Computed values

transition-state theory on ωB97M-V//r²SCAN+rVV10 predicts that the reaction Mo(CO)3(cht·H)* + H2 → MoH(CO)3(cht·H)* + H* (with that H on an atom that held the fragment) on methylated amorphous SiO2 (a model of SiOCH), with 2.8 Si-CH3 and 1.4 OH per nm², carrying the product of O-H* + Mo(cht)(CO)3 → O-Mo(CO)3(cht·H)* (cell footprint 1.45 nm², gas pressure set to 10 Pa) (remark: not checked against measurements; a by-product's leaving isn't counted; a higher saddle may lie on the way; a product has no bond to the surface, and might desorb; one patch of a glass that a learned potential made; other bonds change too; the precursor's own reaction is doubtful; the product can fall back, so it assumes a further step that takes 1 s; the slab may have a lower form; with estimated vibrations) has a log10(r_net / s⁻¹) per site at 150 °C, competing reactions neglected of -15.6, a log10(r_net / s⁻¹) per site at 250 °C, competing reactions neglected of -14.9, a log10(r_net / s⁻¹) per site at 350 °C, competing reactions neglected of -14.4 and a log10(r_net / s⁻¹) per site at 450 °C, competing reactions neglected of -14.1.
transition-state theory on ωB97M-V//r²SCAN+rVV10 predicts that the reaction F* + HfCl4 → Cl* + HfFCl3 on amorphous HfO2 with 6.7 F per nm² (1.19 nm² cell, gas at 10 Pa) (remark: r2SCAN+rVV10 missed its lab check on sticking probabilities; includes a rearrangement of the surface; one patch of a glass that a learned potential made; the product can fall back, so it assumes a further step that takes 1 s; the saddle may be that of another motion; the slab has a lower form) has a log10(r_net / s⁻¹) per site at 150 °C, competing reactions neglected of -2.3, a log10(r_net / s⁻¹) per site at 250 °C, competing reactions neglected of -0.8, a log10(r_net / s⁻¹) per site at 350 °C, competing reactions neglected of 2.2 and a log10(r_net / s⁻¹) per site at 450 °C, competing reactions neglected of 3.8.